Compound; Space group; System; Method; Static relative permittivity
trigonal AlF9Sc2; P-3m1; -0.8% equibiaxial strain in (0001); GGA-PBEsol; 6.9
CdN6; C2; -1.2% uniaxial strain along [100]; GGA-PBEsol; 8.2